Computed values

## WMoGeSi3 (010) (No. 38), slab thickness = 4.6 Å
DFT (LDA) results
work function: 4.67 eV

## Ga5AlP3Sb3 (P3m1), neutral P interstitial, 36-atom cell, from the pure elements
PET-OMat-S (machine-learned potential) results
defect formation energy: 1.77 eV

## B19 MgCd (110), slab thickness = 5.5 Å
DFT-PBE results
surface energy: 0.48 J/m²

## BN (Fmm2), C substituting for N, under +0.75% of biaxial strain in the (010) plane, 1 in 12
rev-vdW-DF2 results
lattice constant a: 2.531 Å
lattice constant b: 6.511 Å
lattice constant c: 4.377 Å
mean distance from the doped site to its 3 nearest neighbours: 1.515 Å
change in volume per atom: -0.742 %

## rock-salt YBi (Fm-3m), (001) surface, 9.5 Å film
DFT-PBE results
mean distance to the nearest neighbour: 3.106 Å
distance between the film's outermost nuclei: 6.575 Å
shortest distance between two atoms: 3.040 Å

## BiSbTe3 (No. 12), nanosheet, 1 monolayer
PBE+D3(BJ) results
mean distance to the nearest neighbour: 3.024 Å
height between the outermost atoms: 7.509 Å
lattice constant a: 4.287 Å
lattice constant b: 7.435 Å

## La5Bi3 (No. 193), neutral La_{i} center, 32 atoms per supercell
DFT-PBE results
largest shift of a host atom: 2.706 Å

## InGaAlP3 (010) (No. 8), slab thickness = 5.9 Å
DFT-PBEsol results
ionization potential: 5.46 eV